Computed values

- monoclinic Ga$_{2}$Ru$_{2}$La$_{2}$B in C2/m, No. 12: r2SCAN field gradient Vzz (B) -1.63 ×10²¹ V/m², field gradient's asymmetry (B) 0.21, quadrupole coupling size (B) 1.60 MHz, highest NQR line (B) 0.807 MHz